According to rev-vdW-DF2, Cu(CH3CH(CH2)NC(CH3)NCH(CH3)CH3) adsorbed on Al-terminated θ-CuAl2(001) has an intramolecular Cu–N bond length of the adsorbed species of 1.91 Å.